| formula | method | remark | result |
|---|---|---|---|
| amorphous Hf54Ti33Ta13 oxide | r2SCAN with HSE06's shift | a learned potential made the glass | theoretical Tauc gap 4.35 eV; index of refraction at 633 nm 2.224 |
| a-Si27.3B14.7O20.3N37.7 | r2SCAN with HSE06's shift | a learned potential made the glass | theoretical Tauc gap 4.52 eV; index of refraction at 633 nm 1.815 |
| a-Hf15.8W8.6La7.3O68.3 | r2SCAN with HSE06's shift | a learned potential made the glass | theoretical Tauc gap 4.23 eV; index of refraction at 633 nm 2.054 |
| amorphous silver-silicon-antimony-selenium (24 at.% Ag, 10 at.% Si, 13 at.% Sb and 53 at.% Se) | r2SCAN with HSE06's shift | a learned potential made the glass; this method failed a lab check: Tauc gap, between like materials | theoretical Tauc gap 1.40 eV |
| a-Al29.9Si10O50.5N9.6 | r2SCAN with HSE06's shift | a learned potential made the glass | theoretical Tauc gap 5.44 eV; index of refraction at 633 nm 1.704 |
| a-Si29.3Al7.4B2.3O36.6N24.4 | r2SCAN with HSE06's shift | a learned potential made the glass | theoretical Tauc gap 5.32 eV; index of refraction at 633 nm 1.736 |
| a-Al29.8Sr12.8O57.4 | r2SCAN with HSE06's shift | a learned potential made the glass | theoretical Tauc gap 5.30 eV; index of refraction at 633 nm 1.681 |
| a-Zr10.7Si5.7Te17O66.7 | r2SCAN with HSE06's shift | a learned potential made the glass | theoretical Tauc gap 3.73 eV; index of refraction at 633 nm 2.023 |
| amorphous germanium-sulfur (32 at.% Ge and 68 at.% S) | r2SCAN with HSE06's shift | a learned potential made the glass; this method failed a lab check: Tauc gap, between like materials | theoretical Tauc gap 2.35 eV |
| amorphous germanium-antimony-tellurium (5 at.% Ge, 42 at.% Sb and 53 at.% Te) | r2SCAN with HSE06's shift | a learned potential made the glass; this method failed a lab check: Tauc gap, between like materials | theoretical Tauc gap 0.619 eV |
| a-Al23.6La10.9Y5.7Hf3.5O34.3N22 | r2SCAN with HSE06's shift | a learned potential made the glass | theoretical Tauc gap 3.83 eV; index of refraction at 633 nm 2.089 |
| amorphous Ge19Si16Sn15Te50 | r2SCAN with HSE06's shift | a learned potential made the glass; this method failed a lab check: Tauc gap, between like materials | theoretical Tauc gap 0.696 eV |
| a-Ta23.1Nb3.8Ti2O71.1 | r2SCAN with HSE06's shift | a learned potential made the glass | theoretical Tauc gap 4.45 eV; index of refraction at 633 nm 2.130 |
| a-B28.2Mg8.6Si4.1O59.1 | r2SCAN with HSE06's shift | a learned potential made the glass | theoretical Tauc gap 7.13 eV; index of refraction at 633 nm 1.534 |
| a-HZO (Zr:Hf = 64:36) | r2SCAN with HSE06's shift | a learned potential made the glass | theoretical Tauc gap 5.04 eV; index of refraction at 633 nm 2.157 |
| amorphous Nb47Bi24La15Zn14 oxide | r2SCAN with HSE06's shift | a learned potential made the glass | theoretical Tauc gap 3.98 eV; index of refraction at 633 nm 2.236 |